First-principles data

Task: estimate the SOGGA result for Zr4Ag4Si3Ge5 (I4mm) (remark: doubtful: it includes the strain energy of another functional's geometry).
Answer: ΔE_mix vs. P4/nmm ZrAgGe2 and P4/nmm ZrAgSi2 8.237 meV/atom